We ran CCSD(T)//ωB97X-D3(BJ) on the gas-phase dissociative electron attachment e⁻ + Fe(CO)(NO) → Fe(NO)⁻ + CO (remark: not checked against measurements; some of this molecule's thresholds have a large triples correction) and found that its thermochemical onset at 0 K is 0.10 eV.
We ran PBE0-D3(BJ)//ωB97X-D3(BJ) on the gas-phase dissociative electron attachment e⁻ + dioxane → C4H7O2 (SMILES [CH]1COCCO1) + H⁻ (parent molecule: 1,4-dioxane) (remark: not checked against measurements) and found that its thermochemical onset at 0 K is 3.33 eV.
When the gas-phase dissociative ionization e⁻ + SbH2Et → SbH2 + C2H5⁺ + 2 e⁻ is calculated with CCSD(T)//ωB97X-D3(BJ) (remark: not checked against measurements), the thermochemical onset at 0 K is 10.33 eV.
When the gas-phase dissociative ionization e⁻ + CuCl(NH2) → Cu(NH2) + Cl⁺ + 2 e⁻ is calculated with r²SCAN-D4//ωB97X-D3(BJ) (remark: not checked against measurements; the double hybrid and the other functionals disagree), the thermochemical onset at 0 K is 17.03 eV.
We ran ωB97M-V//ωB97X-D3(BJ) on the gas-phase ion-pair formation e⁻ + SiMe2(iPr) → SiMe2⁻ + iPr⁺ + e⁻ (remark: not checked against measurements) and found that its thermochemical onset at 0 K is 9.14 eV.
When the gas-phase ion-pair formation e⁻ + InMe(AsH3) → InMe⁻ + AsH3⁺ + e⁻ is calculated with ωB97M-V//ωB97X-D3(BJ) (remark: not checked against measurements), the thermochemical onset at 0 K is 9.72 eV.
We ran CCSD(T)//ωB97X-D3(BJ) on the gas-phase dissociative electron attachment e⁻ + SeCl2 → SeCl + Cl⁻ (remark: not checked against measurements) and found that its thermochemical onset at 0 K is -1.09 eV.
We ran CCSD(T)//ωB97X-D3(BJ) on the gas-phase dissociative ionization e⁻ + TiCl3(NH3) → TiCl2(NH3)⁺ + Cl + 2 e⁻ (remark: not checked against measurements; some of this molecule's thresholds have a large triples correction) and found that its thermochemical onset at 0 K is 11.34 eV.
When the gas-phase dissociative ionization e⁻ + Rh(CO) → Rh + CO⁺ + 2 e⁻ is calculated with ωB97M-V//ωB97X-D3(BJ) (remark: not checked against measurements; a ground state's spin is unsure; an atom's spin-orbit lowering may be too small), the thermochemical onset at 0 K is 16.36 eV.
We ran B2GP-PLYP-D3(BJ)//ωB97X-D3(BJ) on the gas-phase dissociative electron attachment e⁻ + TiCp2 → TiCp⁻ + Cp (remark: not checked against measurements; a ground state's spin is unsure) and found that its thermochemical onset at 0 K is 4.46 eV.
We ran B2GP-PLYP-D3(BJ)//ωB97X-D3(BJ) on F atom elimination from SeO2F2 upon gas-phase electron capture to leave the SeO2F⁻ anion (remark: not checked against measurements) and found that its thermochemical onset at 0 K is -1.10 eV.
We ran PBE0-D3(BJ)//ωB97X-D3(BJ) on the electron-induced loss of a singly charged bromine cation from gas-phase SiFBr2 leaving neutral SiFBr and 2 free electrons (remark: not checked against measurements) and found that its thermochemical onset at 0 K is 14.02 eV.
When the gas-phase dissociative ionization e⁻ + TaCl3(OiPr) → TaCl3 + OiPr⁺ (rearranged) + 2 e⁻ is calculated with PBE0-D3(BJ)//ωB97X-D3(BJ) (remark: not checked against measurements; a ground state's spin is unsure), the thermochemical onset at 0 K is 10.23 eV.
We ran r²SCAN-D4//ωB97X-D3(BJ) on the gas-phase DEA channel Mo(PF3)5 + e⁻ → Mo(PF3)4⁻ + PF3 (remark: not checked against measurements) and found that its thermochemical onset at 0 K is -0.65 eV.
We ran ωB97M-V//ωB97X-D3(BJ) on the gas-phase dissociative electron attachment e⁻ + RuEt(CO) → RuEt⁻ + CO (remark: not checked against measurements; spin-contaminated) and found that its thermochemical onset at 0 K is 1.49 eV.
When the gas-phase dissociative electron attachment e⁻ + In(CH2tBu)Cl2 → InCl2⁻ + CH2tBu is calculated with r²SCAN-D4//ωB97X-D3(BJ) (remark: not checked against measurements), the thermochemical onset at 0 K is -0.82 eV.